{"compound": "HgCd3S4", "space_group": "R3m", "method": "r²SCAN", "lowest zone-center optical phonon frequency (negative if imaginary) [1/cm]": 23.39}
{"compound": "Rh3La2Ge", "space_group": "R-3m", "method": "HSE", "lowest zone-center optical phonon frequency (negative if imaginary) [1/cm]": 79.62}
{"compound": "Ca2LaS3", "space_group": "P-3m1", "method": "HSE", "lowest zone-center optical phonon frequency (negative if imaginary) [1/cm]": 105.5}
{"compound": "Sn3Si2", "space_group": "Imm2", "system": "uniaxial strain ∥ [010]: +0.5%", "method": "GGA-PBEsol", "lowest zone-center optical phonon frequency (negative if imaginary) [1/cm]": 35.30}
{"compound": "RhLaH6", "space_group": "R-3m", "method": "LDA", "lowest zone-center optical phonon frequency (negative if imaginary) [1/cm]": 89.17}
{"compound": "SnBr2", "space_group": "C2/m", "system": "uniaxial strain ∥ [100]: +0.75%", "method": "LDA", "lowest zone-center optical phonon frequency (negative if imaginary) [1/cm]": 27.90}
{"compound": "YNa2SbSe4", "space_group": "P2/m", "method": "MACE-MPA-0+D3(BJ) (machine-learned potential)", "lowest zone-center optical phonon frequency (negative if imaginary) [1/cm]": 58.49}
{"compound": "Cu2BaSiSe2Te2", "space_group": "C2", "method": "PET-MAD-S 1.6 (machine-learned potential)", "lowest zone-center optical phonon frequency (negative if imaginary) [1/cm]": 27.70}
{"compound": "GaTi2In3Pd6", "space_group": "Cmmm", "method": "SevenNet-l3i5 (machine-learned potential)", "lowest zone-center optical phonon frequency (negative if imaginary) [1/cm]": -25.84}
{"compound": "V5Os", "space_group": "Cmmm", "method": "r²SCAN", "lowest zone-center optical phonon frequency (negative if imaginary) [1/cm]": 188.8}
{"compound": "Ga2CrO4", "space_group": "P-3m1", "method": "rVV10", "lowest zone-center optical phonon frequency (negative if imaginary) [1/cm]": 68.85}
{"compound": "Zr6Ti4AgAu", "space_group": "I4/mmm", "method": "HSE", "lowest zone-center optical phonon frequency (negative if imaginary) [1/cm]": 61.91}
{"compound": "GaYH6", "space_group": "R-3m", "system": "(0001) plane strained biaxially by +2%, remaining dimensions unchanged", "method": "PET-OMAD-S (machine-learned potential)", "lowest zone-center optical phonon frequency (negative if imaginary) [1/cm]": -126.2}
{"compound": "AlN", "space_group": "F-43m", "system": "-0.75% uniaxial strain along [111]", "method": "r²SCAN", "lowest zone-center optical phonon frequency (negative if imaginary) [1/cm]": 671.0, "average κL at 300 K [W m-1 K-1]": 318.6, "κL perpendicular to c at 300 K [W m-1 K-1]": 315.8, "lattice contribution to the c-axis thermal conductivity at 300 K [W m-1 K-1]": 324.4, "isotopically pure lattice thermal conductivity κ_pure at 300 K, averaged over x, y and z [W m-1 K-1]": 319.2, "observed": "unstrained AlN (P63mc): thermal conductivity 170 W/(m K) (packaging material); unstrained AlN (phase not stated): thermal conductivity 266 W/(m K) (ceramic, 293 K, sintered with Y2O3 96 h at 1900 C, no grain boundary phase left, 0.04 wt% O, laser flash); unstrained AlN (wurtzite, P63mc): thermal conductivity 2.5 W/(cm K) (single crystal, 300 K)"}
{"compound": "Sn2Rh", "space_group": "Fm-3m", "system": "biaxial ε∥ = -1%, (001) plane", "method": "PET-MAD-S 1.6 (machine-learned potential)", "lowest zone-center optical phonon frequency (negative if imaginary) [1/cm]": 140.6}
{"compound": "AgAu3", "space_group": "Pmm2", "method": "EAM (force field)", "lowest zone-center optical phonon frequency (negative if imaginary) [1/cm]": 51.06}
{"compound": "SnGa4Sb2Te", "space_group": "I-42m", "system": "at a pressure of 2 GPa", "method": "GGA-PBEsol", "lowest zone-center optical phonon frequency (negative if imaginary) [1/cm]": 42.48}
{"compound": "ScRh3", "space_group": "Pm-3m", "method": "GGA-PBEsol", "lowest zone-center optical phonon frequency (negative if imaginary) [1/cm]": 155.0, "λe-ph": 0.426, "electronic mean free path ℓ at 300 K [nm]": 6.183}
{"compound": "Hf2SSe2Te", "space_group": "P3m1", "system": "at the lattice parameters of Ge2SSe2Te", "method": "r²SCAN+rVV10", "lowest zone-center optical phonon frequency (negative if imaginary) [1/cm]": 25.79}
{"compound": "B6Sb5P", "space_group": "P31m", "system": "+1.5% shear deformation between [11-20] and [0001]", "method": "GGA-PBEsol", "lowest zone-center optical phonon frequency (negative if imaginary) [1/cm]": 97.61}
{"compound": "HgCdMgS3", "space_group": "Cm", "method": "PET-MAD-S 1.6+D3(BJ) (machine-learned potential)", "lowest zone-center optical phonon frequency (negative if imaginary) [1/cm]": 33.69, "average κL at 300 K [W m-1 K-1]": 1.672, "isotopically pure lattice thermal conductivity κ_pure at 300 K, averaged over x, y and z [W m-1 K-1]": 1.694}
{"compound": "Cd3Hg2S2Te3", "space_group": "Imm2", "method": "Stillinger-Weber (force field)", "lowest zone-center optical phonon frequency (negative if imaginary) [1/cm]": 40.30}
{"compound": "HfNbCr4", "space_group": "F-43m", "system": "+3% biaxial strain in the (110) plane", "method": "GGA-PBEsol", "lowest zone-center optical phonon frequency (negative if imaginary) [1/cm]": 161.2}
{"compound": "ZnCuPtBa", "space_group": "R3m", "method": "GGA-PBEsol", "lowest zone-center optical phonon frequency (negative if imaginary) [1/cm]": 49.03, "ab-plane electron-phonon resistivity at 300 K [μΩ-cm]": 17.82, "300 K lattice-scattering resistivity along c [μΩ-cm]": 67.84, "λe-ph": 0.355, "electronic mean free path ℓ at 300 K [nm]": 8.534}